{"formula": "tetragonal SrMg2As2", "sg": "I4/mmm, #139", "xc": "DFT (r2SCAN)", "CBM effective mass [mₑ]": 0.27}